DFT results

At the HSE06 + Boltzmann transport with a constant relaxation time level, orthorhombic CsHg2 (Imma) (relaxed using the r2SCAN functional, a the shortest axis and c the longest) (remark: the same calculation in r2SCAN missed its lab check on Hall coefficients for a constant mean free path; a component's sign depends on the scattering that is assumed) shows an ordinary Hall coefficient R0 at 295 K in a weak field parallel to a (negative for electron-like carriers) of -7.48 ×10⁻¹⁰ m³/C, an ordinary Hall effect (OHE) coefficient in a weak b-axis magnetic field at 295 K (negative for electrons) of -7.83 ×10⁻¹⁰ m³/C, a normal Hall coefficient at 295 K in a weak magnetic field parallel to c (negative for n-type conduction) of -2.93 ×10⁻¹⁰ m³/C and a direction-averaged ordinary low-field Hall coefficient RH at 295 K (negative for electrons) of -6.08 ×10⁻¹⁰ m³/C.

At the DFT (r2SCAN) level, cubic ruthenium aluminide (RuAl) (Pm-3m) (shear plane (112), shear direction [-1-11], remaining stresses zero) shows a Ru–Ru distance for the most elongated Ru–Ru neighbor pair under 0% shear strain of 2.981 angstrom, a Ru–Ru distance for the most elongated Ru–Ru neighbor pair under 1.4% shear strain of 3.003 angstrom, a Ru–Ru distance for the most elongated Ru–Ru neighbor pair under 3.5% shear strain of 3.038 angstrom, a Ru–Ru distance for the most elongated Ru–Ru neighbor pair under 7% shear strain of 3.098 angstrom, a Ru–Ru distance for the most elongated Ru–Ru neighbor pair under 10.5% shear strain of 3.160 angstrom and a Ru–Ru distance for the most elongated Ru–Ru neighbor pair under 14% shear strain of 3.224 angstrom.

According to transition-state theory on r2SCAN+rVV10, the reaction Ta(NMe2)5 → Ta(NMe2)4* + NMe2* (Ta(NMe2)5 = pentakis(dimethylamido)tantalum) on pristine W(110) (10 Pa gas pressure, 1.13 nm² cell) (remark: this method missed its lab check on sticking probabilities; the adsorbed molecule has a nearly broken bond) has a log10(net TOF / s⁻¹) at 150 °C, without competing reactions of 4.1, a log10(net TOF / s⁻¹) at 250 °C, without competing reactions of 4.1, a log10(net TOF / s⁻¹) at 350 °C, without competing reactions of 4.0 and a log10(net TOF / s⁻¹) at 450 °C, without competing reactions of 4.0.

According to DFT (r2SCAN), N in an interstitial position (N_i) in cubic niobium metal (Nb) (Im-3m) (most favorable position, N 6-fold coordinated by Nb) has a Bader charge on N of -1.71 e and a volume of the N atom's Bader basin of 9.7 Å3.

According to RPBE//r2SCAN+rVV10, the etch step CCl4(g) → CCl2 (near the surface, with no covalent bond to it) + Cl (on 1 Ge) + Cl (on 1 Si) (CCl4 breaking its C-Cl bond) on bare Si0.5Ge0.5(100), with buckled dimers (p(2×2)) (1.22 nm² supercell) (remark: not checked against measurements; one random arrangement of the alloy) has an adsorption energy ΔE_ads of the unreacted species (more negative = more strongly bound) of 0.27 eV and an energy change on forming the product from the separated reactants of -1.09 eV.

At the DFT (r2SCAN) level, a Ga substitutional (Ga_Si) in diamond cubic silicon (Fd-3m) (charge state -1) shows a diagonal element of the isotropic on-site force-constant matrix of Ga of 11.3 eV/Å².

According to DFT (r2SCAN), Bi at the Σ5 (310)[001] symmetric tilt grain boundary in fcc Cu (substituting for Cu 1.1 Å from the boundary plane, one solute atom per 0.81 nm²) (remark: this method missed its lab check) has a segregation energy ΔE_seg from a bulk Cu substitutional site (negative if bound) of -0.87 eV.

At the r2SCAN+rVV10 level, bis(ethylcyclopentadienyl)ruthenium adsorbed on a full inhibitor layer of CF3COOH (bound by CF3COOH → C2O2F3* + ½ H2; 6.3 per nm²) on pristine Ru(0001) (1.57 nm² surface unit cell) (remark: not checked against measurements) shows an energy of molecular adsorption, with negative values meaning bound of -0.85 eV.

According to r2SCAN + Kubo-Greenwood on PBEsol geometries, Ti randomly substituted for Al in tetragonal titanium trialuminide (Al3Ti) (I4/mmm) (D0₂₂-type, defect concentration 8% on the aluminum sublattice, 6.2 per 100 sites overall, no phonons, direction-averaged) (remark: not checked against measurements) has a residual resistivity ρ0 of 132 μΩ-cm and a specific residual resistivity of the defects ρ0/c of 21 μΩ cm per % of sites.

According to r2SCAN with HSE06 band edges, a Ba-for-Zr substitution (Ba_Zr) in tetragonal zirconium dioxide has a ZPL position for electron capture by a center of charge 0 of 3.49 eV, an E_rel (e⁻ capture at q = 0) of 3.15 eV, a mean energy of the phonons coupled to electron capture by a center of charge 0 of 66 meV, a Huang–Rhys factor S (lower bound, electron capture, q = 0) of 47.6 and a classical energy barrier to non-radiative electron capture by the defect in charge state 0 of 0.01 eV.

According to harmonic transition-state theory on rev-vdW-DF2, the reaction SiHOC(CH3)(CHC(CH3)(O))* → SiOC(CH3)(CHC(CH3)(O))* + H* on Rh(211) (remark: this method missed its lab check on barriers; a bond is so stretched that an adsorbate may be little more than its pieces) has a log10(kf/s⁻¹) at 200 °C of 12.8, a log10(kf/s⁻¹) at 300 °C of 12.8 and a log10(kf/s⁻¹) at 400 °C of 12.8.

According to ωB97X-D3(BJ), gaseous TaF4(OH)⁺ (doublet, cation of: tetrafluoro(hydroxo)tantalum) has a highest Hirshfeld spin population among the fluorine atoms of 0.02 and a Hirshfeld spin population on the hydroxo ligand of 0.96.

According to a collision-limit estimate on ωB97M(2)//PBE0-D3(BJ) with Lindemann falloff, the gas-phase reaction CH3F → CH2F + H (remark: not checked against measurements) has a common logarithm of an upper bound to k in s⁻¹ at 300 °C, N2 bath gas at 100 Pa of -25.2.

At the r2SCAN-D4//ωB97X-D3(BJ) level, the gas-phase electron-impact dissociative ionization e + TaHF → TaF⁺ + H + 2e (remark: not checked against measurements; a ground state's spin is unsure) shows a minimum energy thermochemically required for the reaction at 0 K of 10.44 eV.

At the DFT (LDA) level, antipolar o-HfO2 (Pbca) (in-plane lattice fixed to the polar phase's (111) plane at -2% biaxial strain, most stable orientation of this phase) (remark: not checked against measurements) shows a smallest pseudocubic lattice constant of 4.919 angstrom, a bpc (apc ≤ bpc ≤ cpc) of 4.965 angstrom and a maximum pseudocubic lattice parameter of 5.138 angstrom.

At the DFT (r2SCAN) level, a Zn atom (bonded to 4 O; 2.62 Å from the defect) at interstitial H (charge -1; as H on metal; nearest metals Ga at 1.5 Å, Zn at 2.6 Å, Ga at 3.0 Å, Ga at 3.0 Å and Ga at 3.1 Å) in amorphous In-Ga-Zn oxide (In:Ga:Zn = 1:3:2) (remark: not checked against measurements; a learned potential made the glass; usually not the lowest form at this charge; without the cell's charged background, about 0.2 eV higher per unit of positive charge; with the core hole its sign may differ) shows a Zn 1s binding energy shift in the initial-state approximation, relative to the Zn mean in the pristine film of 0.29 eV and an initial-state Zn 1s core-level binding energy shift relative to the same atom in the defect-free structure of -0.04 eV.

At the r2SCAN-D4//ωB97X-D3(BJ) level, the gas-phase dissociative electron attachment e⁻ + SnCl2(NHMe2) → SnCl(NHMe2)⁻ (as loosely held pieces) + Cl (remark: not checked against measurements) shows a minimum energy thermochemically required for the reaction at 0 K of 3.40 eV.

According to DFT-PBEsol, a single adatom of Ru on Ta(110) with one quarter of its top-layer sites taken by Al (remark: not checked against measurements; the added element's arrangement is assumed) has a hopping barrier along the easiest diffusion direction of 1.140 eV and an adatom–surface atom exchange barrier, Eex of 1.209 eV.

At the r2SCAN+rVV10 level, (Gd,Ce):ZrO2, tetragonal P42/nmc, 12.5% Gd plus 6.25% Ce cation-site substitution with compensating vacancies on 3.12% of O sites (zero stress, one Zr26Gd4Ce2O62 special quasirandom structure (SQS)) (remark: the tetragonal cell is distorted, and is tetragonal only on average) shows a Born effective charge Z* of Gd (average) of 4.06 e, a Born effective charge Z* of Zr (average) of 5.42 e, a Born effective charge Z* of Ce (average) of 5.29 e and a Born effective charge Z* of O (average) of -2.70 e.

According to DFT (r2SCAN), the fluorine-on-oxygen substitutional defect in InGaZnO4 (amorphous) (mean over sites, EF = E_CBM, vs. ½F2 and ½O2) (remark: a learned potential made the glass; not checked against measurements; some sites trap no further electrons) has a formation energy in charge state +1 of -1.04 eV.

According to HSE06-D3(BJ) on r2SCAN+rVV10 geometries, a bilayer of WSSe (S-W-Se from the bottom) on MoSSe (Se-Mo-S from the bottom) in AbA CbC stacking (bottom-up stacking notation, uppercase anions, strained into a commensurate 1×1 cell) (remark: not checked against measurements; sensitive to the layer spacing, which this method didn't relax) has a relative stacking energy (AbA BaB set to zero) of 9.63 meV per unit cell.

At the ωB97M-V//ωB97X-D3(BJ) level, gaseous GaMe2(CH2Ph) (name: (benzyl)dimethylgallium) shows a Ga 4p character of the added electron's orbital in the geometry-optimised anion of 56 %, a Ga 4s character of the added electron's orbital in the geometry-optimised anion of 14 %, a C 2p character of the added electron's orbital in the geometry-optimised anion of 13 %, a H 1s character of the added electron's orbital in the geometry-optimised anion of 6 %, a contribution from outside the free atoms' occupied shells to the extra electron's orbital in the optimised anion of 7 % and a root-mean-square radius of the excess electron's orbital at the optimized anion geometry of 2.5 angstrom.

At the a collision-limit estimate on PBE0-D3(BJ) level, the gas-phase reaction Ge(nacnac)2 → Ge(nacnac) + nacnac (nacnac: N,N'-dimethyl-2,4-pentanediiminato) (remark: not checked against measurements; a ground state's spin is unsure) shows a log10 of the upper-bound first-order rate constant (s⁻¹) in the high-pressure limit at 200 °C of 6.0, a log10 of the upper-bound first-order rate constant (s⁻¹) in the high-pressure limit at 300 °C of 8.7 and a log10 of the upper-bound first-order rate constant (s⁻¹) in the high-pressure limit at 400 °C of 10.6.

At the DD-RSH-CAM level, interstitial F in FeSi-type RuSi (P213) (remark: an unsure finite-size correction; a level near a band edge may be too shallow; a lower state may be missing; spin-orbit coupling matters here, and is left out; a less sure level; this method missed its lab check) shows a (0/+) donor level above the valence band of 0.18 eV and a (0/+) donor level below the conduction band of 0.28 eV.

At the PBE0-D3(BJ)//ωB97X-D3(BJ) level, the gas-phase dissociative electron attachment e⁻ + InMe2(SH) → InMe(SH) + CH3⁻ (remark: not checked against measurements) shows a minimum energy thermochemically required for the reaction at 0 K of 2.65 eV.

According to DFT-PBEsol, the open ledge with line direction [11-2] on the (111)-oriented surface of cobalt disilicide (CoSi2) (fluorite structure, unreconstructed, full Si-Co-Si trilayer termination, stoichiometric single-layer step on vicinal (153), terrace width 5.6 Å, second most stable edge in PBEsol at midpoint chemical potentials, lowest-coordinated edge atom 5-fold Si) has a reduction in step energy per period due to relaxation of 28 meV, a number of missing neighbors within 2.76 Å per step period, in excess of those of the terraces of 4, a step-edge repeat length of 6.51 angstrom and a height of the surface step of 3.07 angstrom.

According to LC-ωPBE-D3(BJ)/SMD//B3LYP-D4, the aqueous cleavage of the Ge-Ge bond of Ge(GeH3)F2-GeH3 (a cluster model of germanium) by HF2⁻ (3 further explicit waters, etchant at 1 mol/L, associative path) (remark: this method missed its lab check) has a G_rel of the reactant complex (RC) at 25 °C, with the infinitely separated reactants set to zero of 24.2 kJ/mol, a relative Gibbs energy of intermediate 1 (adduct, 25 °C, separated reactants = 0) of 21.8 kJ/mol, a Gibbs free energy of the second intermediate (bond cleaved, new group on the central atom) relative to the separated reactants at 25 °C of 136.7 kJ/mol, a ΔG(TS3, 2 H transfers) vs. separated reactants at 25 °C of 134.6 kJ/mol and a free energy of the product complex with respect to the isolated reactants at 25 °C of -2.7 kJ/mol.

According to r2SCAN-D4//ωB97X-D3(BJ), the gas-phase dissociation GeMeI2 → GeI2 + CH3 (remark: not checked against measurements) has a bond dissociation energy at 0 K of 1.38 eV.

At the r2SCAN on r2SCAN+rVV10 geometries level, a surface Si atom (bonded to H, 3 Ti and 2 Si; 0.1 Å above the adsorbate-free surface's top heavy atom) beside reacted HCl (split into Cl (on Ti) and H (on Si and Ti)) on pristine C54 TiSi2(001) (θ = 0.64 nm⁻²) (remark: the thin slab distorts; the surface is metastable, as it has a lower form; includes a rearrangement of the slab; other products may be lower) shows a Bader atomic charge q(Si) in the electronic ground state of 0.14 e and a Q_Bader of Si (final state, incl. core-hole charge) of -0.49 e.

According to PBE0-D3(BJ)//ωB97X-D3(BJ), the gas-phase dissociative ionization e⁻ + SnCl2(NHMe2) → SnCl(NHMe2)⁺ + Cl + 2 e⁻ (remark: not checked against measurements) has a minimum energy thermochemically required for the reaction at 0 K of 10.14 eV.

According to scalar-relativistic r2SCAN, the strontium–zirconium neutral-atom pair in isolation (screened-to-unscreened ratio of the internuclear potential, for the lowest state found) (remark: not checked against measurements) has a screening function Φ(R = 0.7 Å) of 0.0241, a screening function Φ(R = 0.8 Å) of 0.0175, a screening function Φ(R = 0.9 Å) of 0.0128 and a screening function Φ(R = 1 Å) of 0.00933.

At the RPBE//rev-vdW-DF2 level, the dissociation of adsorbed Mo(NH2)I2 into adsorbed Mo(NH2)I and I on Mo/N-terminated β-Mo2N(001) (remark: the program warned about an electronic state) shows an activation barrier relative to the adsorbed reactant of 0.12 eV.